Calculated properties

BEEF-vdW on rev-vdW-DF2 geometries predicts that an ordered monolayer of the phosphonic acid C6H2F5O3P (R-PO(OH)2 → RPO3H* + ½ H2, R = pentafluorophenyl) on clean W(110) (surface density 2.83 molecules per nm², 1 in each cell) (remark: not checked against measurements) has a reaction energy per molecule relative to the uncoated surface and gas-phase molecules (negative = favorable) of -2.32 eV and a substrate workfunction (WF) before SAM deposition of 5.07 eV.
BEEF-vdW on rev-vdW-DF2 geometries predicts that an ordered monolayer of the carboxylic acid C5H10O2 (R-COOH → RCOO* + H*, R = butyl, H* on a surface anion) on bare (110) surface of RuO2 (surface density 2.55 molecules per nm², 1 in each cell) (remark: not checked against measurements; r2SCAN+rVV10's magnetism here may be an artefact; without spin, though the layer may be magnetic) has a reaction energy per molecule relative to the uncoated surface and gas-phase molecules (negative = favorable) of -2.55 eV.
optB88-vdW on rev-vdW-DF2 geometries gives an ordered monolayer of the amine C4H11N (R-NH2 → RNH2*, R = butyl) on clean Nb(110) (surface density 4.34 molecules per nm², 1 in each cell) (remark: not checked against measurements) a reaction energy per molecule relative to the uncoated surface and gas-phase molecules (negative = favorable) of -1.34 eV.
BEEF-vdW on rev-vdW-DF2 geometries gives an ordered monolayer of the thiol C6H5F9S (R-SH → RS* + ½ H2, R = 1H,1H,2H,2H-perfluorohexyl) on bare Au(111) (3.43 molecules per nm², 1 per cell) (remark: not checked against measurements; without the metal adatoms that real thiolates bind; without the herringbone reconstruction) a reaction energy per molecule relative to the uncoated surface and gas-phase molecules (negative = favorable) of -0.62 eV.
BEEF-vdW on rev-vdW-DF2 geometries gives an ordered monolayer of the amine C10H6F17N (R-NH2 → RNH2*, R = 1H,1H,2H,2H-perfluorodecyl) on clean Ir(111) (surface density 2.62 molecules per nm², 1 in each cell) (remark: not checked against measurements; a thicker slab probably binds a little more strongly) a reaction energy per molecule relative to the uncoated surface and gas-phase molecules (negative = favorable) of -1.68 eV.
r²SCAN+rVV10 on rev-vdW-DF2 geometries predicts that an ordered monolayer of the thiol C11H24OS (R-SH → RS* + H*, R = 11-hydroxyundecyl, H* on a surface anion) on bare (10-10) surface of AlN (surface density 4.32 molecules per nm², 2 in each cell) (remark: not checked against measurements) has a reaction energy per molecule relative to the uncoated surface and gas-phase molecules (negative = favorable) of -4.10 eV.
BEEF-vdW on rev-vdW-DF2 geometries gives an ordered monolayer of the phosphonic acid C11H23O3P (R-PO(OH)2 → RPO3H* + H*, R = undec-10-enyl, H* on a surface anion) on bare wurtzite ZnO(10-10) (surface density 2.39 molecules per nm², 2 in each cell) (remark: not checked against measurements; protons moved, so the layer isn't quite the equation's product) a reaction energy per molecule relative to the uncoated surface and gas-phase molecules (negative = favorable) of -3.51 eV.
optB88-vdW on rev-vdW-DF2 geometries gives an ordered monolayer of the carboxylic acid C13H10O2 (R-COOH → RCOO* + ½ H2, R = biphenyl-4-yl) on bare (110) surface of NiAl (surface density 4.33 molecules per nm², 2 in each cell) (remark: not checked against measurements) a reaction energy per molecule relative to the uncoated surface and gas-phase molecules (negative = favorable) of -2.63 eV.
rev-vdW-DF2 predicts that an ordered monolayer of C6H6O (R-OH → RO* + H*, R = phenyl, H* on a surface anion) on rutile SnO2, clean (110) surface (surface density 2.33 molecules per nm², 1 in each cell) (remark: not checked against measurements; sensitive to the slab's thickness) has a reaction energy per molecule relative to the uncoated surface and gas-phase molecules (negative = favorable) of -2.21 eV and a reaction energy per unit area relative to the uncoated surface and gas-phase molecules (negative = favorable) of -5.2 eV/nm².
r²SCAN+rVV10 on rev-vdW-DF2 geometries predicts that an ordered monolayer of the carboxylic acid C5H10O2 (R-COOH → RCOO* + ½ H2, R = butyl) on bare tetragonal W2N(001), of the β-Mo2N type (surface density 5.46 molecules per nm², 1 in each cell) (remark: not checked against measurements; the uncoated surface has a lower, rebuilt form) has a reaction energy per molecule relative to the uncoated surface and gas-phase molecules (negative = favorable) of -3.40 eV.
optB88-vdW on rev-vdW-DF2 geometries gives an ordered monolayer of the carboxylic acid C3H6O2 (R-COOH → RCOO* + ½ H2, R = ethyl) on bare Al(111) (3.63 molecules per nm², 1 per cell) (remark: not checked against measurements; a thicker slab binds a little more weakly) a reaction energy per molecule relative to the uncoated surface and gas-phase molecules (negative = favorable) of -2.07 eV.
optB88-vdW on rev-vdW-DF2 geometries predicts that an ordered monolayer of the carboxylic acid C13H26O2 (R-COOH → RCOO* + ½ H2, R = dodecyl) on clean Cu(110) (surface density 3.72 molecules per nm², 1 in each cell) (remark: not checked against measurements; a thicker slab binds a little more weakly) has a reaction energy per molecule relative to the uncoated surface and gas-phase molecules (negative = favorable) of -2.54 eV.
rev-vdW-DF2 predicts that an ordered monolayer of the phosphonic acid C6H6F9O3P (R-PO(OH)2 → RPO3H* + H*, R = 1H,1H,2H,2H-perfluorohexyl, H* on a surface anion) on bare anatase TiO2(101) slab (surface density 2.07 molecules per nm², 2 in each cell) (remark: not checked against measurements) has a reaction energy per molecule relative to the uncoated surface and gas-phase molecules (negative = favorable) of -2.56 eV and a reaction energy per unit area relative to the uncoated surface and gas-phase molecules (negative = favorable) of -5.3 eV/nm².
BEEF-vdW on rev-vdW-DF2 geometries predicts that an ordered monolayer of the carboxylic acid C11H5F17O2 (R-COOH → RCOO* + ½ H2, R = 1H,1H,2H,2H-perfluorodecyl) on bare θ-TaN(0001), Ta termination (surface density 3.36 molecules per nm², 1 in each cell) (remark: not checked against measurements; the uncoated surface has a lower, rebuilt form; a carboxylate has bent over, and binds through its carbon too) has a reaction energy per molecule relative to the uncoated surface and gas-phase molecules (negative = favorable) of -3.70 eV.
optB88-vdW on rev-vdW-DF2 geometries predicts that an ordered monolayer of the sulfonic acid C4H10O3S (R-SO3H → RSO3* + ½ H2, R = butyl) on clean Ta(110) (surface density 4.35 molecules per nm², 1 in each cell) (remark: not checked against measurements) has a reaction energy per molecule relative to the uncoated surface and gas-phase molecules (negative = favorable) of -2.99 eV.
BEEF-vdW on rev-vdW-DF2 geometries predicts that an ordered monolayer of the amine C10H6F17N (R-NH2 → RNH2*, R = 1H,1H,2H,2H-perfluorodecyl) on bare Ni(111) (2.75 molecules per nm², 1 per cell) (remark: not checked against measurements) has a reaction energy per molecule relative to the uncoated surface and gas-phase molecules (negative = favorable) of -1.50 eV and a substrate workfunction (WF) before SAM deposition of 5.28 eV.